DFT results

- molecular HF2Si-OSiF3: MP2 (Psi4) ΔE_rxn (with CF radical) -1.222 eV
- molecular H2(H3SiO)Si-OSiF3: CCSD(T) (Psi4, basis: def2-TZVPD) ΔE_rxn (with CF radical) -1.030 eV